Simulation summary

[optB88-vdW] AgCo (No. 156), -1.5% equibiaxial strain in (0001), other strain components zero: theoretical Eg = 0.00 eV
[HSE03] rock-salt aluminum antimonide (No. 225): theoretical Eg = 0.00 eV [lab value: AlSb (sphalerite, F-43m): band gap 1.6 eV (298 K)]
[GW (G0W0 from PBE)] tetragonal SiS2 (I-42d), -0.8% biaxial strain in the (001) plane: theoretical Eg = 4.56 eV
[DFT-HSE06] VAgKF₆ (No. 216): theoretical Eg = 0.79 eV